Simulation summary

| Compound | System | Theory | Shortest bond from adsorbate O to surface Ir [Å] |
|---|---|---|---|
| O adatom on Ir(111) precovered with 5.8 O atoms per nm² | A = 1.03 nm² | rev-vdW-DF2 | 2.01 |